Crystal & Symmetry & Method & Compression modulus [GPa] \\
\hline
C15 LaRh2 & Fd-3m & r²SCAN & 146 \\
K$_2$NaInSb$_2$ (potassium sodium indium antimonide) & Cmce & r2SCAN+rVV10 & 23 \\
Ba$_3$InSi (barium indium silicide) & C2/m & r²SCAN & 17 \\
intermetallic Zr$_2$NiGa$_3$ & Cm & r²SCAN & 133 \\
Ti$_4$ZnGeN$_2$ & P-6m2 & r²SCAN & 165 \\
intermetallic Ba$_2$AuZn & Amm2 & r²SCAN & 24 \\
C7H5AgN2 & P21/c & r2SCAN+rVV10 & 22 \\
Ho$_2$Cu(SO$_4$)$_2$(TeO$_3$)$_2$ & P-1 & r²SCAN & 61 \\
Mo6SbS8 & R-3 & r²SCAN & 85 \\
NaSn2(AsO4)3 & R-3c & r²SCAN & 100 \\
CsHgBr$_3$ (cesium mercury bromide) & P3$_1$21 & r2SCAN+rVV10 & 15 \\
intermetallic YRuIn$_3$ & Pm-3m & r²SCAN & 99 \\